Simulation summary

r²SCAN+U+rVV10 predicts that InCrSbF6 in P1 has a site moments (Cr) of 3.00 μB.
r²SCAN+U gives EuMn$_7$O$_{12}$ in Im$\bar{3}$, no. 204 a site moments (Eu) of 6.38 μB and a site moments (O) of -0.04 μB.
r²SCAN+U predicts that AgNiScF6 in P-31c has a site moments (Ni) of 1.75 μB.
r2SCAN meta-GGA predicts that Fe$_4$Zn in Fmmm, no. 69 has a site moments (Zn) of -0.06 μB.
r²SCAN+U+rVV10 gives KScCrCl₆ in C2/c a site moments (Cr) of 3.45 μB.
r²SCAN+U+rVV10 gives Tl$_6$CoCl$_8$ in R$\bar{3}$m, no. 166 a site moments (Co) of 2.70 μB.
r²SCAN+U predicts that Rb3Ni2PaO6 in C2/m has a site moments (Ni) of 1.71 μB.
r2SCAN meta-GGA gives Ti$_3$CoIr$_2$ in P4/mmm, no. 123 a site moments (Co) of 1.52 μB and a site moments (Ir) of -0.05 μB.